Computed values

We ran HSE on SrAlTaO5 (C2/c) and found that its ε∞ is 3.48, its real part of the refractive index is 1.87, its double refraction is 0.053, its sub-bandgap reflectance is 0.091 and its αe is 11.5 Å³ per formula unit.